Within hybrid DFT (HSE06), a ruthenium interstitial in α-quartz germanium oxide in P3_121, #152 (with the pure elements as reservoirs) (remark: a lower state may be missing; a hybrid suits this metal reservoir poorly; not checked against measurements) is found to have a formation energy with Fermi level in mid gap of 2.89 eV, a most stable charge with Fermi level in mid gap of 2 e, a formation energy with Fermi level at valence band top (charge +4) of -5.33 eV, a formation energy with Fermi level at valence band top (charge +3) of -5.12 eV, a formation energy with Fermi level at valence band top (charge +2) of -2.96 eV and a formation energy with Fermi level at valence band top (charge +1) of 0.67 eV.
Tetrakis(dimethylamido)hafnium adsorbed on a full inhibitor layer of methanethiol (bound by MeSH → CH3S* + ½ H2; 6.3 per nm²) on bare Ru(0001) (1.57 nm² cell) was studied in optB88-vdW//r2SCAN+rVV10 (remark: not checked against measurements), where its molecular adsorption energy (negative if bound) equals -0.86 eV.
Within r2SCAN+rVV10, polar Pca2₁ HfO2 with cation-site fractions of 3.12% Ba and 6.25% Nb (stress-free, one quasi-random Hf29Nb2BaO64 cell) is found to have a mean Bader charge of Nb of 2.88 e, a mean Bader charge of Hf of 2.73 e, a mean Bader charge of Ba of 1.54 e and a mean Bader charge of O of -1.35 e.
gaseous WO2I⁺ (singlet, cation of: iododioxotungsten) was studied in ωB97X-D3(BJ), where its harmonic wavenumber (mode 1 of 6 in ascending order) equals 190 cm-1, its harmonic wavenumber (mode 2 of 6 in ascending order) equals 191 cm-1, its harmonic wavenumber (mode 3 of 6 in ascending order) equals 268 cm-1, its harmonic wavenumber (mode 4 of 6 in ascending order) equals 389 cm-1, its harmonic wavenumber (mode 5 of 6 in ascending order) equals 1068 cm-1 and its harmonic wavenumber (mode 6 of 6 in ascending order) equals 1125 cm-1.
The vacancy–fluorine complex (V(Al)–F(O)) in alpha-aluminium oxide in R-3c, #167 (charge -1, spin 1/2, about C1 symmetry, nucleus: Al with 6 O at 1.85 to 1.97 Å, 4.01 Å from the atom with the most spin) was studied in hybrid DFT (HSE06) (remark: the isotropic part lacks core polarization), where its principal ²⁷Al hyperfine value (smallest in size) equals 3.22 MHz, its principal ²⁷Al hyperfine value (middle in size) equals 3.30 MHz and its principal ²⁷Al hyperfine value (largest in size) equals 8.57 MHz.
an O vacancy with added 2 H near the interface of amorphous Al2O3 on amorphous InGaZn4O7 (1.9 Å into the amorphous Al2O3 from interface 1) was studied in HISS (remark: one site in one model; a lower structure may be missing; the passivant doesn't stay bonded at the defect; its depth differs with its charge; not checked against measurements), where its binding energy (positive if bound) relative to 2 free H atoms (Fermi level at the VBM of amorphous InGaZn4O7) equals 10.16 eV and its binding energy (positive if bound) relative to 2 free H atoms (Fermi level at mid-gap of amorphous InGaZn4O7) equals 6.77 eV.
a freestanding (111)-oriented monoclinic HfO2 (P21/c) thin film with a thickness of 5 cation layers (with 1 H2O taken up on each face per 49 Å² cell) was studied in r2SCAN+rVV10 (remark: not checked against measurements), where its mean cation Bader charge in cation layer 1 (counted from the surface, mean of both faces) equals 2.64 e, its mean cation Bader charge in cation layer 2 (counted from the surface, mean of both faces) equals 2.65 e and its mean cation Bader charge in cation layer 3 (counted from the surface, mean of both faces) equals 2.65 e.
Within HSE06 on r2SCAN geometries, an In atom (bonded to 5 O; to 6 O without the defect; 2.20 Å from the defect) at an O vacancy (charge 0; the missing O was bonded to 2 In and 2 Zn; nearest metals Zn at 1.6 Å, In at 1.9 Å, In at 2.2 Å, Zn at 2.4 Å and In at 3.5 Å) in amorphous oxide with a metal composition of In:Ga:Zn = 2:1:1 (remark: such values missed their lab check, which had only other elements; a learned potential made the glass) is found to have a quadrupole coupling C_Q of ¹¹⁵In of -131 MHz.